Simulation summary

According to DFT (r2SCAN), NiPd2Y3 (P4/mmm) has a V/N of 20.7 Å^3/atom.

At the r2SCAN+rVV10 level, BaCuDyTe3 (Cmcm) shows a second-order elastic constant C44 of 8.9 GPa, a second-order elastic constant C55 of 25.0 GPa and a second-order elastic constant C66 of 36.1 GPa.

At the DFT (r2SCAN) level, LaAgAs2 (Pbcm) shows a shortest As–As bond length of 2.51 Å, a first-neighbor distance r(Ag–As) of 2.77 Å and a first-neighbor distance r(La–As) of 3.08 Å.

According to r2SCAN+rVV10, La2RaS5Zn (I4/mcm) has an energy above the ground-state hull of 0.0 meV/atom, an E_coh of 5.21 eV/atom, a D_calc of 5.51 g/cm^3 and an energy of formation including the spin-orbit interaction of -2.191 eV/atom.

At the DFT (r2SCAN) level, CaFeSc3 (Pm-3m) shows a Bader partial charge averaged over Ca sites of 1.13 e, a Bader partial charge averaged over Sc sites of 0.92 e and a Bader partial charge averaged over Fe sites of -3.89 e.

According to DFT (r2SCAN), Ag4Au5Pd2 (C2/m) has an average interband contribution to Im(ε) in the 800–2500 nm range of 26.

According to hybrid DFT (HSE06), Cd2MgO6W (P2_1/c) has a calculated band gap Eg of 4.04 eV.

At the DFT (r2SCAN) level, Si2YZr (Amm2) shows a Bader partial charge averaged over Y sites of 1.51 e, a Bader partial charge averaged over Zr sites of 1.27 e and a Bader partial charge averaged over Si sites of -1.39 e.